Calculated properties

formula	case	method	remark	log10(sr) at 300 °C, with sr the reactive sticking coefficient without blocking by the layer
the reaction Mo((CH3)3CN)2(N(CH3)2)2* → Mo((CH3)3CN)2(CH3NCH2)(N(CH3)2)* + H* on Mo(110) precovered with 9.1 O per nm²	1.75 nm² cell	harmonic transition-state theory on optB88-vdW//rev-vdW-DF2	the same calculation in rev-vdW-DF2 missed its lab check on clean surfaces' barriers; the barrier may be too high, as the path starts above the reactants' lowest state; the layer rearranges into a higher form than its reference, and a lower one may exist; may be too fast, as any rise to the separated fragments isn't counted	0.0
reaction Ru(CH2CHCHCH2)(PhEt)* → Ru(CH2CHCHCH)(PhEt)* + H* on Ru(0001) precovered with 7.5 NH per nm²	1.59 nm² cell, PhEt: ethylbenzene	harmonic transition-state theory on RPBE//rev-vdW-DF2	may be too fast, as any rise to the separated fragments isn't counted	-30.3